At the r2SCAN on HSE06 geometries level, a vacancy of N in wurtzite GaN (P63mc) (charge +2, spin 1/2, about C3v symmetry, nucleus: Ga with 4 N at 1.93 to 2.00 Å, 5.3 Å from the atom with the most spin, mean of 3 alike) (remark: this charge is never the stable one; rough, as it's sensitive to the k-mesh; the isotropic part lacks core polarization; in a test radical the isotropic part was over 25% off the all-electron value) shows an isotropic hf interaction constant a of ⁶⁹Ga of 20.6 MHz and a b(⁶⁹Ga) (axial hf term, A∥ = a + 2b) of 1.33 MHz. According to PBEsol on HSE06 geometries, C on O's site next to interstitial H in β-Ga2O3 (C2/m) (charge 0, spin 1/2, on the O site with 3 Ga at a mean 1.91 Å, about Cs symmetry, nucleus: Ga with 3 O at 1.84 to 1.88 Å and 1 C at 1.91 Å, 1.91 Å from the atom with the most spin) (remark: this charge is never the stable one; the isotropic part lacks core polarization) has an isotropic hf interaction constant a of ⁶⁹Ga of -132 MHz and a b(⁶⁹Ga) (axial hf term, A∥ = a + 2b) of 2.95 MHz. At the PBEsol on HSE06 geometries level, a N_i center in zinc-blende GaAs (F-43m, no. 216) (charge 0, spin 1/2, about C2v symmetry, nucleus: Ga with 4 As at 2.41 to 2.44 Å, 2.41 Å from the atom with the most spin, mean of 2 alike) (remark: the isotropic part lacks core polarization) shows an isotropic hf interaction constant a of ⁶⁹Ga of -32.8 MHz and a b(⁶⁹Ga) (axial hf term, A∥ = a + 2b) of -1.59 MHz. According to PBEsol on HSE06 geometries, the (Mg_Zn + V_Zn) complex in InGaZnO4 (indium gallium zinc oxide) (P2/m, no. 10) (Ga and Zn ordered in rows, charge -1, spin 1/2, about C1 symmetry, nucleus: Ga with 4 O at 1.82 to 1.89 Å, 2.39 Å from the atom with the most spin) (remark: this charge is never the stable one; the isotropic part lacks core polarization) has an isotropic hf interaction constant a of ⁶⁹Ga of -36.0 MHz and a b(⁶⁹Ga) (axial hf term, A∥ = a + 2b) of 0.75 MHz.